Simulation summary

We ran r2SCAN on ScCo2GeC (Cmcm) and found that its bulk modulus B0 is 181 GPa. When Ba7La16Cu4MgPt4O40 (P1) is calculated with r²SCAN+U, the bulk modulus B0 is 113 GPa. We ran r²SCAN+rVV10 on CsHf2(AsO4)3 (R-3c) and found that its bulk modulus B0 is 91 GPa. We ran PBEsol on HgCdTe2 (P-4m2) and found that its bulk modulus B0 is 42 GPa. When Sr2Pb(AsO4)2 (R-3m) is calculated with PBEsol, the bulk modulus B0 is 90 GPa. When ThTaC2 (Pnma) is calculated with r2SCAN, the bulk modulus B0 is 212 GPa. When MgNi7Sn8(BO3)16 (R-3) is calculated with r²SCAN+U, the bulk modulus B0 is 173 GPa. We ran r2SCAN on Zr10ReSb5 (I422) and found that its bulk modulus B0 is 121 GPa. We ran PBEsol on ordered Ta2.5Nb0.5C2 (C2/m) and found that its bulk modulus B0 is 276 GPa. We ran r2SCAN on CaIn5O8 (F-43m) and found that its bulk modulus B0 is 139 GPa. We ran r2SCAN on GaZr6N4 (Cmcm) and found that its bulk modulus B0 is 194 GPa. We ran r²SCAN+rVV10 on SrRhSn4 (Cmcm) and found that its bulk modulus B0 is 69 GPa. We ran r2SCAN on GdNiAl4 (Cmcm) and found that its bulk modulus B0 is 97 GPa. We ran r2SCAN on RuBe2Zn (P4/mmm) and found that its bulk modulus B0 is 179 GPa. When L12 Pt3Ga is calculated with r2SCAN, the bulk modulus B0 is 241 GPa. We ran r2SCAN on BaLa2Ta2N6 (I4/mmm) and found that its bulk modulus B0 is 135 GPa.